Calculated properties

DFT (LDA) run on monoclinic platinum palladium selenide PtPdSe4 (space group P2_1/c) (remark: doubtful: the gap is so narrow that the bands may be crossed or inverted) finished: calculated VBM–CBM gap = 0.10 eV